Q: What does DFT-LDA give for GaRhNiMn₄Si (Pmm2)?
A: The spin-spiral rotation angle per unit length (generalized Bloch theorem) is 199 ° per nm.